First-principles data

Pt₂Mo₂Se₇Te in P3m1, trigonal, on the lattice of Zr2Pt2Se7Te | DFT-r2SCAN | density of states within about 0.4 eV of the Fermi level: 0.365 states/eV per atom | spin polarisation near the Fermi level: 78.83 % | largest spin moment on one atom: 2.165 μB
Ga₂Ir₂Gd in I4/mmm, tetragonal, +1% uniaxial strain along [001] | DFT-PBEsol | mean transverse strain: -0.364 %
Mg2V2IBr7 in Cm | HISS (remark: not the ground state) | largest spin moment on one atom: 2.738 μB
GaRu₂Mn in R-3m, rhombohedral | N12 | net moment: 0.0 μB/atom